DFT results

BaMnAlIn2 in P4/mmm
functional: r2SCAN+rVV10
density of states within about 0.4 eV of the Fermi level: 0.465 states/eV per atom

Hf4GaAsN2 in No. 187, neutral Ga-on-Hf antisite defect (site 1 of 2), cell size N_atoms = 32
functional: PBEsol
density of states within about 0.4 eV of the Fermi level: 0.339 states/eV per atom